First-principles data

monoclinic RbFeRu₂O₈ (C2/m) by r2SCAN+U => electron effective mass 3.50 m_e
triclinic Rb₂CdPu₃O₁₂ (P1) by r²SCAN => electron effective mass 5.20 m_e
orthorhombic ordered Cs₀.₆Na₀.₄I (Immm) by r2SCAN+rVV10 => electron effective mass 0.34 m_e
monoclinic RbAgTmCl₅ (C2/c) by r2SCAN+rVV10 => electron effective mass 0.54 m_e
monoclinic C₈H₁₇N₃O₅ (P2₁) by r2SCAN+rVV10 => electron effective mass 7.30 m_e
trigonal CaZn₂Sb₂ (P3̄m1) by r2SCAN+rVV10 => electron effective mass 0.14 m_e
orthorhombic ordered In₀.₅Ga₀.₅F₂ (Cmcm) by r²SCAN => electron effective mass 0.56 m_e
triclinic Na₃Li₃Mn₂(CO₃)₂(PO₄)₂ (P1) by r2SCAN+U => electron effective mass 0.63 m_e
monoclinic C₃H₄FeO₅ (Pc) by r2SCAN+U+rVV10 => electron effective mass 14.00 m_e
monoclinic RbYP₄O₁₂ (P2₁/c) by r²SCAN => electron effective mass 0.56 m_e
Y7CoCl12 (R-3) by r2SCAN+rVV10 => electron effective mass 5.80 m_e
monoclinic Rb₂Sc₂NpTe₆ (C2/m) by r2SCAN+rVV10 => electron effective mass 3.80 m_e
RbLuCdSe3 (Cmcm) by r2SCAN+rVV10 => electron effective mass 0.28 m_e
tetragonal K₅AuPoO₂ (P4/mmm) by r2SCAN+rVV10 => electron effective mass 0.94 m_e
SrIn4Se7 (Pmn21) by r2SCAN+rVV10 => electron effective mass 0.21 m_e
NiPtHfO6 (P42nm) by r2SCAN+U => electron effective mass 5.50 m_e